Simulation summary

GGA-PBEsol run on ordered In0.75Ga0.25Te, 2D sheet, on the lattice of In3GaSe4 finished: calculated minimum direct energy gap = 0.852 eV
r²SCAN run on Sn4GeSiO8 (P3m1) finished: directionally averaged hole effective mass (harmonic mean) = 0.941 mₑ